{"compound": "adsorbed SiH3(NiPr2) on the NH-terminated TiN(111) surface, with NH groups occupying all of the next N positions", "system": "not dissociated, surface concentration 1.08E14 cm-2", "method": "r2SCAN+rVV10", "remark": "an idealized termination", "Bader charge on the adsorbate (net, positive for electron loss) [e]": -0.01, "change in work function on adsorption (ΔΦ) [eV]": 0.50}
{"compound": "AlEt3 adsorbed on hydroxylated monoclinic HfO2(-111), with 2.3 terminal OH, 2.3 bridging OH and 2.3 H2O per nm²", "system": "not dissociated, surface concentration 0.76E14 cm-2", "method": "r2SCAN+rVV10", "remark": "a bond of the surface opens", "Bader charge on the adsorbate (net, positive for electron loss) [e]": 0.06, "vacuum-level change caused by the adsorbate [eV]": 0.27}
{"compound": "Br atom adsorbed on Mo(110) at a B precoverage of 23.2 nm⁻²", "system": "1.12 nm² surface supercell", "method": "rev-vdW-DF2", "Bader charge on the adsorbate (net) [e]": -0.39, "ΔΦ_ads [eV]": -0.08, "upper end of the adsorbate's harmonic vibrational spectrum [1/cm]": 216}
{"compound": "flake-C13 adsorbed on Rh(111)", "system": "flake-C13: three fused rings of six bare carbon atoms, around one that they share", "method": "rev-vdW-DF2", "Bader charge on the adsorbate (net) [e]": -1.51, "ΔWF on adsorption, 1.57 nm² per adsorbate [eV]": -0.01, "upper end of the adsorbate's harmonic vibrational spectrum [1/cm]": 1306}
{"compound": "NH3 on hydroxylated α-Al2O3(1-102) (4.1 terminal OH, 4.1 bridging OH per nm²)", "system": "not dissociated, surface concentration 0.82E14 cm-2", "method": "r2SCAN+rVV10", "Bader charge on the adsorbate (net, positive for electron loss) [e]": 0.00, "vacuum-level change caused by the adsorbate [eV]": -0.39}
{"compound": "cyclo-C(C)CCCCHCH_ads at the Ru(10-15) surface", "method": "rev-vdW-DF2", "Bader charge on the adsorbate (net) [e]": -1.39, "ΔWF on adsorption, 1.35 nm² per adsorbate [eV]": -0.23, "upper end of the adsorbate's harmonic vibrational spectrum [1/cm]": 3097}
{"compound": "cyclo-CCCH2CHCCHCH2CH_ads at the Ir(111) surface", "method": "rev-vdW-DF2", "Bader charge on the adsorbate (net) [e]": -0.55, "ΔWF on adsorption, 1.03 nm² per adsorbate [eV]": -1.11, "upper end of the adsorbate's harmonic vibrational spectrum [1/cm]": 2997}
{"compound": "Mo(C6H6)2 adsorbed on α-cristobalite SiO2(101) with 2.4 OSiMe3 and 2.4 OH per nm²", "system": "coverage 0.61 per nm², intact", "method": "r2SCAN+rVV10", "remark": "one of several forms of this termination", "Bader charge on the adsorbate (net, positive for electron loss) [e]": 0.01, "vacuum-level change caused by the adsorbate [eV]": -0.09}
{"compound": "cyclic CH(SiH)CHCHCHCH adsorbed on Si-terminated NiSi2(111)", "method": "rev-vdW-DF2", "Bader charge on the adsorbate (net) [e]": -0.85, "ΔWF on adsorption, 1.15 nm² per adsorbate [eV]": -0.47, "upper end of the adsorbate's harmonic vibrational spectrum [1/cm]": 3098}
{"compound": "Co(CH3CH(CH2)CH3)Cl adsorbed on Al/Co-terminated CoAl(110)", "method": "rev-vdW-DF2", "remark": "the program warned about an electronic state", "Bader charge on the adsorbate (net) [e]": -1.18, "ΔWF on adsorption, 0.91 nm² per adsorbate [eV]": -0.50, "upper end of the adsorbate's harmonic vibrational spectrum [1/cm]": 3008}
{"compound": "imidazole adsorbed on Si(100)-(2×1), with one Cl on each dimer atom", "system": "not dissociated, surface concentration 0.85E14 cm-2", "method": "r2SCAN+rVV10", "remark": "a bond of the surface opens", "Bader charge on the adsorbate (net, positive for electron loss) [e]": 0.02, "vacuum-level change caused by the adsorbate [eV]": -1.42}
{"compound": "AlHCl adsorbed on the Al-terminated Al3Ti(110) surface", "method": "rev-vdW-DF2", "Bader charge on the adsorbate (net) [e]": -0.71, "ΔWF on adsorption, 1.4 nm² per adsorbate [eV]": 0.38, "upper end of the adsorbate's harmonic vibrational spectrum [1/cm]": 1283}
{"compound": "adsorbed CH2NCH2 on Cu(111)", "method": "rev-vdW-DF2", "Bader charge on the adsorbate (net) [e]": -0.36, "ΔWF on adsorption, 0.9 nm² per adsorbate [eV]": -0.56, "upper end of the adsorbate's harmonic vibrational spectrum [1/cm]": 3059}
{"compound": "Sc(C2H5)I2 adsorbed on Al/Sc-terminated Al3Sc(111)", "method": "rev-vdW-DF2", "Bader charge on the adsorbate (net) [e]": -0.43, "ΔWF on adsorption, 1.16 nm² per adsorbate [eV]": -0.06, "upper end of the adsorbate's harmonic vibrational spectrum [1/cm]": 2999}
{"compound": "CH2CHCHC adsorbed on W(110)", "method": "rev-vdW-DF2", "Bader charge on the adsorbate (net) [e]": -1.67, "ΔWF on adsorption, 1.14 nm² per adsorbate [eV]": -0.51, "upper end of the adsorbate's harmonic vibrational spectrum [1/cm]": 3043}
{"compound": "CH3CCCCH2 adsorbate on the Co/Si-terminated CoSi2(110) facet", "method": "rev-vdW-DF2", "Bader charge on the adsorbate (net) [e]": -1.99, "ΔWF on adsorption, 1.21 nm² per adsorbate [eV]": -0.41, "upper end of the adsorbate's harmonic vibrational spectrum [1/cm]": 3008}
{"compound": "BuSH adsorbed on bare NiAl(110)", "system": "not dissociated, surface concentration 1.08E14 cm-2", "method": "r2SCAN+rVV10", "Bader charge on the adsorbate (net, positive for electron loss) [e]": 0.02, "change in work function on adsorption (ΔΦ) [eV]": -1.03}